compound	space group	system	theory	average outward relaxation of the first-neighbor shell around the defect [angstrom]	largest displacement of a host atom [angstrom]
BN	Fmm2	neutral B vacancy, 24-atom cell	rev-vdW-DF2	0.075	0.083